compound & symmetry & method & result \\
\hline
rhombohedral As1 Cd1 In1 S1 & No. 160 & vdW-DF-cx & formation energy -0.38 eV/atom \\
YMoO3 & Pnma & Boltzmann equation in r2SCAN & ratio of coherence conductivity κ$_{c}$ to total lattice thermal conductivity κ$_{L}$ at room temperature (BTE with the r2SCAN functional) 18.05 %; mean relative phonon linewidth at room temperature (BTE, r2SCAN) 3.51 % \\
Ag2CdSiTe4 & I-42m & r2SCAN+rVV10 & magnetization M 0.00 μB per atom \\
monoclinic Br1 Se1 Ti1 & No. 11 & r2SCAN+D4 & mean atomic volume 24.0 Å^3/atom \\